We ran DFT-PBE on the (100) surface of α-ThSi2-type lanthanum disilicide (6.5 Å slab) and found that its surface energy is 1.01 J/m².

We ran DFT-PBE on a Mn_Cr center in C15 Cr2Nb (1 out of 16) and found that its unit-cell parameter a is 6.938 Å, its average distance from the dopant site to its 6 nearest neighbors is 2.448 Å and its relative variation of the volume per atom is -0.369 %.

When VSnSe4 in P2/m is calculated with PBE+D3(BJ), the density of electronic states g(E) within roughly 0.2 eV on either side of the Fermi level is 0.558 states/eV per atom, the near-EF spin polarization is 48.10 % and the largest local magnetic moment (spin contribution) is 0.931 Bohr magnetons.

When Co6NiPdSi8 in R3 is calculated with DFT (r2SCAN), the density of electronic states g(E) within roughly 0.4 eV on either side of the Fermi level is 0.342 states/eV per atom and the Co3NiSi4–Co3PdSi4 mixing energy (R3 endmembers as reference) is 1.582 meV/atom.

When ZnIn3Al6 in P1 is calculated with MACE-MPA-0 (machine-learned potential), the formation energy is 0.10 eV atom⁻¹.

When a neutral V_Au center in AuPd in R-3m, #166 (in-plane biaxial strain of +0.75%, (0001) orientation (pseudocubic {111}), 32-atom simulation cell) is calculated with DFT-PBEsol (remark: doubtful: the average over energy may be far from the value at the Fermi level itself, and can even change the other way), the density of electronic states g(E) within roughly 0.4 eV on either side of the Fermi level is 0.719 states/eV per atom.

When the (100) surface of Zn3MgO4 in Imm2, #44 (3.5 Å slab) is calculated with rigid-ion Morse (force field), the surface energy is 1.12 J/m².

When GaTeCl in Pnnm is calculated with DFT (LDA), the harmonic average of the effective mass of holes over crystal directions is 0.353 m0.

We ran DFT-PBE on Cl substituting for N (site 1 of 4) in Hf6ZrN7 in C2/m (7.14% Cl) and found that its density of electronic states g(E) within roughly 0.4 eV on either side of the Fermi level is 0.309 states/eV per atom.

We ran rev-vdW-DF2 on a neutral V_Te center (next to 6 Ge) in GaGe2SbTe5 in P3m1, #156 (supercell size: 36 atoms, reference: pure elements) and found that its defect formation enthalpy ΔHf is 1.38 eV.

When a 2D sheet of Bi2SSeTe in R3m, #160 (1-layer-thick film) is calculated with DFT (LDA) (remark: doubtful), the valence band maximum below the vacuum level is 5.63 eV.

When the (010) surface of Si2As2O in Cmc21, #36 (6.3 Å slab) is calculated with DFT-PBEsol, the mean nearest-neighbour distance is 1.951 Å, the slab thickness d between the centres of the outermost atoms is 3.083 Å and the closest atom–atom distance is 1.672 Å.